At the r²SCAN+D3(BJ)-ATM level, CaZnCdGaAl (C2) (remark: doubtful: it includes the strain energy of another functional's geometry) shows an energy of mixing from CaZn2GaAl and CaCd2GaAl in the Imm2 structure of 17.26 meV/atom.